First-principles data

Crystal; System; Theory; Remark; O 1s binding energy (referenced to the vacuum level of the adsorbate-free surface, calibrated to one measured line) [eV]; O 1s chemical shift referenced to the substrate's own O 1s line [eV]
α-cristobalite SiO2(101) with 4.9 Si-H per nm²; "O atom (in OH; bonded to H, and to Si of the surface) of reacted atomic O (turned into OH (with H from the slab, on Si)), areal coverage of 0.61 per square nanometer"; HSE06 ΔSCF on r²SCAN+rVV10 geometries; "its lab check passed, but had no case like this; other products may be lower"; 538.51; 0.88